DFT results

Crystal	Symmetry	System	Theory	Remark	Surface energy [J/m²]
stannite CdAg2GeSe4(001)	-	-	DFT-r2SCAN	-	0.23
Mn4Fe3Al	Immm	(114) surface	DFT-r2SCAN	-	1.99
Pd5Si(11-1)	#12	-	DFT-r2SCAN	-	1.52
Sb3SiSe6(10-1)	#146	-	DFT-r2SCAN	perhaps lowered by a distortion	0.16
ZnNiY2(10-1)	#11	spin-restricted	r²SCAN+rVV10	-	1.09
4H-MnSrO3(11-20)	-	-	r²SCAN+U	-	1.30
PdCd6O8(210)	#225	-	DFT-r2SCAN	-	1.31
Sn3In2S7(100)	#11	-	r²SCAN+rVV10	-	0.40
GaSr2(210)	#62	-	DFT-PBEsol	-	0.55
NbTiCaSrO6(210)	#216	-	DFT-r2SCAN	-	1.43
CaLa2Sb2	I4/mmm	(114) surface	r²SCAN+rVV10	-	0.85
Dy2Fe14Al3	R-3m	(12-32) surface	DFT-r2SCAN	-	1.95
InPd2Sm2(100)	#127	-	DFT-r2SCAN	-	1.25
MoI3(11-20)	#193	-	r²SCAN+U+rVV10	perhaps lowered by a distortion	0.14
ZrLi2TeO6(11-26)	#146	-	DFT-r2SCAN	-	1.43
Ba3Y2O6	I4/mmm	(100) surface	DFT-r2SCAN	-	0.76